[harmonic transition-state theory on RPBE//rev-vdW-DF2] *CH3C(O)2CHC(CH3)O + *O → *CH3C(O)2CHC(CH2)O + *OH on Ru(10-15): log10 k_fwd (s⁻¹ per site, unit coverages) at 200 °C = 0.2, log10 k_fwd (s⁻¹ per site, unit coverages) at 300 °C = 2.3, log10 k_fwd (s⁻¹ per site, unit coverages) at 400 °C = 3.8, log10(k_rev/s⁻¹) at 300 °C, per site at unit coverages = 1.0
[harmonic transition-state theory on rev-vdW-DF2] the reaction MoO2Br* → MoO2* + Br* on Mo(321) (remark: this method missed its lab check on barriers): 200 °C forward rate constant, log10(k/s⁻¹) = 11.6, 300 °C forward rate constant, log10(k/s⁻¹) = 11.8, 400 °C forward rate constant, log10(k/s⁻¹) = 11.9, log10(k_rev/s⁻¹) at 300 °C, per site at unit coverages = 4.5
[harmonic transition-state theory on optB88-vdW//rev-vdW-DF2] reaction Ir(cod)* + O* → Ir* + cyclo[CH(O)CH2CH2CHCHCH2CH2CH]* on Ir(211), cod: 1,5-cyclooctadiene (remark: the same calculation in rev-vdW-DF2 missed its lab check on barriers; a much lower path may exist; only an estimate, as no saddle converged; further bonds break past the saddle): log10 k_fwd (s⁻¹ per site, unit coverages) at 200 °C = -23.3, log10 k_fwd (s⁻¹ per site, unit coverages) at 300 °C = -17.0, log10 k_fwd (s⁻¹ per site, unit coverages) at 400 °C = -12.5, log10(k_rev/s⁻¹) at 300 °C, per site at unit coverages = -6.2
[harmonic transition-state theory on r²SCAN+rVV10//rev-vdW-DF2] the reaction CH3CHCH2* → CH3CHCH* + H* on Rh(111) (remark: the same calculation in rev-vdW-DF2 missed its lab check on barriers; the slab's lower magnetic state isn't used): 200 °C forward rate constant, log10(k/s⁻¹) = 10.0, 300 °C forward rate constant, log10(k/s⁻¹) = 10.5, 400 °C forward rate constant, log10(k/s⁻¹) = 10.9, log10(k_rev/s⁻¹) at 300 °C, per site at unit coverages = 7.6, log10 of the fraction of gas-phase collisions with the surface that lead to reaction at 300 °C = 0.0
[harmonic transition-state theory on optB88-vdW//rev-vdW-DF2] the reaction TiBr* + H* → Ti* + HBr* on Si-terminated C54-TiSi2(111) (remark: the same calculation in rev-vdW-DF2 missed its lab check on barriers): log10 k_fwd (s⁻¹ per site, unit coverages) at 200 °C = -10.4, log10 k_fwd (s⁻¹ per site, unit coverages) at 300 °C = -6.3, log10 k_fwd (s⁻¹ per site, unit coverages) at 400 °C = -3.4, log10(k_rev/s⁻¹) at 300 °C, per site at unit coverages = 12.5
[harmonic transition-state theory on r²SCAN+rVV10//rev-vdW-DF2] reaction Ni(EtCp)* + H* → Ni* + EtCpH* on Al/Ni-terminated NiAl(110), EtCpH: 1-ethylcyclopentadiene (remark: the same calculation in rev-vdW-DF2 missed its lab check on barriers; only an estimate, as no saddle converged): log10 k_fwd (s⁻¹ per site, unit coverages) at 200 °C = -13.4, log10 k_fwd (s⁻¹ per site, unit coverages) at 300 °C = -8.9, log10 k_fwd (s⁻¹ per site, unit coverages) at 400 °C = -5.7, log10(k_rev/s⁻¹) at 300 °C, per site at unit coverages = 9.2
[harmonic transition-state theory on rev-vdW-DF2] the reaction CCHCHCCC* → CCHCHC* + C2* on Al/Ir-terminated IrAl(110) (remark: this method missed its lab check on barriers): 200 °C forward rate constant, log10(k/s⁻¹) = -4.3, 300 °C forward rate constant, log10(k/s⁻¹) = -1.2, 400 °C forward rate constant, log10(k/s⁻¹) = 0.9, log10(k_rev/s⁻¹) at 300 °C, per site at unit coverages = -0.2
[harmonic transition-state theory on RPBE//rev-vdW-DF2] the reaction SiCl2F2* → SiCl2F* + F* on Si-terminated IrSi(011) (axes b < a < c) (remark: further bonds break past the saddle; the reactant is unbound in this method, so this means little): 200 °C forward rate constant, log10(k/s⁻¹) = 1.0, 300 °C forward rate constant, log10(k/s⁻¹) = 2.9, 400 °C forward rate constant, log10(k/s⁻¹) = 4.3
[harmonic transition-state theory on rev-vdW-DF2] the reaction CHC* → C2* + H* on Si-terminated TaSi2(10-12) (remark: this method missed its lab check on barriers): 200 °C forward rate constant, log10(k/s⁻¹) = -3.2, 300 °C forward rate constant, log10(k/s⁻¹) = -0.3, 400 °C forward rate constant, log10(k/s⁻¹) = 1.8, log10(k_rev/s⁻¹) at 300 °C, per site at unit coverages = 5.3
[harmonic transition-state theory on rev-vdW-DF2] elementary step Al(N(CH3)2)(C2H5)2* ⟶ Al(C2H5)2* + N(CH3)2* on Al/Sc-terminated Al3Sc(111) (remark: this method missed its lab check on barriers): 200 °C forward rate constant, log10(k/s⁻¹) = 7.2, 300 °C forward rate constant, log10(k/s⁻¹) = 8.3, 400 °C forward rate constant, log10(k/s⁻¹) = 9.1, log10(k_rev/s⁻¹) at 300 °C, per site at unit coverages = 8.6, log10 of the fraction of gas-phase collisions with the surface that lead to reaction at 300 °C = 0.0
[harmonic transition-state theory on r²SCAN+rVV10//rev-vdW-DF2] CH3NHC* → CH3NC* + H* step on the Ni-terminated δ-Ni2Si(100) slab (axes b < a < c) (remark: the same calculation in rev-vdW-DF2 missed its lab check on barriers): 200 °C forward rate constant, log10(k/s⁻¹) = 3.3, 300 °C forward rate constant, log10(k/s⁻¹) = 5.2, 400 °C forward rate constant, log10(k/s⁻¹) = 6.6, log10(k_rev/s⁻¹) at 300 °C, per site at unit coverages = 0.9
[harmonic transition-state theory on r²SCAN+rVV10//rev-vdW-DF2] the reaction CH3N* → CH2N* + H* on Ru/Si-terminated CsCl-type RuSi(110) (remark: the same calculation in rev-vdW-DF2 missed its lab check on barriers): 200 °C forward rate constant, log10(k/s⁻¹) = 5.1, 300 °C forward rate constant, log10(k/s⁻¹) = 6.4, 400 °C forward rate constant, log10(k/s⁻¹) = 7.4, log10(k_rev/s⁻¹) at 300 °C, per site at unit coverages = 7.2
[harmonic transition-state theory on rev-vdW-DF2] the reaction Al(N(CH3)2)2(Cp)* → Al(N(CH3)2)(Cp)* + N(CH3)2* on Al/Co-terminated CoAl(110) (remark: this method missed its lab check on barriers; the program warned about an electronic state): 200 °C forward rate constant, log10(k/s⁻¹) = 6.5, 300 °C forward rate constant, log10(k/s⁻¹) = 7.7, 400 °C forward rate constant, log10(k/s⁻¹) = 8.6
[harmonic transition-state theory on optB88-vdW//rev-vdW-DF2] reaction Hf(CH3)2(Cp)* → Hf(CH3)(Cp)* + CH3* on Si-terminated HfSi(210) (axes b < c < a) (remark: the same calculation in rev-vdW-DF2 missed its lab check on barriers): 200 °C forward rate constant, log10(k/s⁻¹) = 4.5, 300 °C forward rate constant, log10(k/s⁻¹) = 6.0, 400 °C forward rate constant, log10(k/s⁻¹) = 7.0, log10(k_rev/s⁻¹) at 300 °C, per site at unit coverages = 9.7
[harmonic transition-state theory on RPBE//rev-vdW-DF2] the reaction NH2* + O* → NH* + OH* on Si-terminated CoSi2(111) (remark: a lower minimum lies just before the saddle): log10 k_fwd (s⁻¹ per site, unit coverages) at 200 °C = 8.6, log10 k_fwd (s⁻¹ per site, unit coverages) at 300 °C = 9.3, log10 k_fwd (s⁻¹ per site, unit coverages) at 400 °C = 9.8
[harmonic transition-state theory on optB88-vdW//rev-vdW-DF2] MoOBr2* → MoOBr* + Br* on the Mo/N-terminated β-Mo2N(001) surface (remark: the same calculation in rev-vdW-DF2 missed its lab check on barriers): 200 °C forward rate constant, log10(k/s⁻¹) = 9.2, 300 °C forward rate constant, log10(k/s⁻¹) = 9.8, 400 °C forward rate constant, log10(k/s⁻¹) = 10.3, log10(k_rev/s⁻¹) at 300 °C, per site at unit coverages = 1.4
[harmonic transition-state theory on optB88-vdW//rev-vdW-DF2] dissociation of adsorbed Al(CH3CH(CH2)CH3)2Cl into adsorbed Al(CH3CH(CH2)CH3)Cl and CH3CH(CH2)CH3 on Al/Rh-terminated RhAl(110) (remark: the same calculation in rev-vdW-DF2 missed its lab check on barriers; an adsorbate has partly split): 200 °C forward rate constant, log10(k/s⁻¹) = 6.7, 300 °C forward rate constant, log10(k/s⁻¹) = 7.8, 400 °C forward rate constant, log10(k/s⁻¹) = 8.5
[harmonic transition-state theory on r²SCAN+rVV10//rev-vdW-DF2] dissociation step *Al(CH3)3Cl → *Al(CH3)2Cl + *CH3 on the (111) facet of Cu (remark: the same calculation in rev-vdW-DF2 missed its lab check on barriers): 200 °C forward rate constant, log10(k/s⁻¹) = 8.1, 300 °C forward rate constant, log10(k/s⁻¹) = 8.8, 400 °C forward rate constant, log10(k/s⁻¹) = 9.4, log10(k_rev/s⁻¹) at 300 °C, per site at unit coverages = 5.4
[harmonic transition-state theory on RPBE//rev-vdW-DF2] the reaction cyclo[CH(SiH2)CHCHCHCH]* → (Cp)* + SiH2* on Si-terminated tetragonal MoSi2(112) (remark: the surface itself rearranges; no saddle, as the path falls straight to the products): 200 °C forward rate constant, log10(k/s⁻¹) = 8.5, 300 °C forward rate constant, log10(k/s⁻¹) = 9.7, 400 °C forward rate constant, log10(k/s⁻¹) = 10.6, log10(k_rev/s⁻¹) at 300 °C, per site at unit coverages = 9.0
[harmonic transition-state theory on rev-vdW-DF2] F atom transfer from adsorbed SiCl3F to the Si-terminated (112) surface of tetragonal WSi2, leaving SiCl3* (remark: this method missed its lab check on barriers; a lower path, on which other bonds change too, may exist; only an estimate, as no saddle converged): 200 °C forward rate constant, log10(k/s⁻¹) = 5.1, 300 °C forward rate constant, log10(k/s⁻¹) = 6.4, 400 °C forward rate constant, log10(k/s⁻¹) = 7.2, log10(k_rev/s⁻¹) at 300 °C, per site at unit coverages = -4.7, log10 of the fraction of gas-phase collisions with the surface that lead to reaction at 300 °C = -6.6
[harmonic transition-state theory on r²SCAN+rVV10//rev-vdW-DF2] loss of one H atom from adsorbed CH2CHCO to the Co(0001) surface, leaving CHCHCO* and H* (remark: the same calculation in rev-vdW-DF2 missed its lab check on barriers): 200 °C forward rate constant, log10(k/s⁻¹) = 8.5, 300 °C forward rate constant, log10(k/s⁻¹) = 9.4, 400 °C forward rate constant, log10(k/s⁻¹) = 10.0, log10(k_rev/s⁻¹) at 300 °C, per site at unit coverages = 8.1
[harmonic transition-state theory on r²SCAN+rVV10//rev-vdW-DF2] the reaction Ti(NH2)Br3* + H* → Ti(NH2)Br2* + HBr* on N/Ti-terminated TiN(100) (remark: the same calculation in rev-vdW-DF2 missed its lab check on barriers; freeing the products takes more than this barrier; only an estimate, as no saddle converged; a reactant or product has no intact minimum): log10 k_fwd (s⁻¹ per site, unit coverages) at 200 °C = -11.0, log10 k_fwd (s⁻¹ per site, unit coverages) at 300 °C = -6.5, log10 k_fwd (s⁻¹ per site, unit coverages) at 400 °C = -3.3
[harmonic transition-state theory on r²SCAN+rVV10//rev-vdW-DF2] Ti(C6H6)2* → Ti(C6H6)* + C6H6* reaction on aluminum-terminated γ-TiAl(110) (remark: the same calculation in rev-vdW-DF2 missed its lab check on barriers; the energy of spin polarization is rev-vdW-DF2's; the saddle is mainly another motion than the bond's breaking; the slab's lower magnetic state isn't used): 200 °C forward rate constant, log10(k/s⁻¹) = 0.5, 300 °C forward rate constant, log10(k/s⁻¹) = 2.6, 400 °C forward rate constant, log10(k/s⁻¹) = 4.1, log10(k_rev/s⁻¹) at 300 °C, per site at unit coverages = -11.5, log10 of the fraction of gas-phase collisions with the surface that lead to reaction at 300 °C = -8.0
[harmonic transition-state theory on r²SCAN+rVV10//rev-vdW-DF2] splitting of chemisorbed CH2NH into adsorbed CH2N and a hydrogen adatom on Si-terminated Mo3Si(110) (remark: the same calculation in rev-vdW-DF2 missed its lab check on barriers): 200 °C forward rate constant, log10(k/s⁻¹) = -0.3, 300 °C forward rate constant, log10(k/s⁻¹) = 2.1, 400 °C forward rate constant, log10(k/s⁻¹) = 3.8, log10(k_rev/s⁻¹) at 300 °C, per site at unit coverages = 2.9, log10 of the fraction of gas-phase collisions with the surface that lead to reaction at 300 °C = -0.9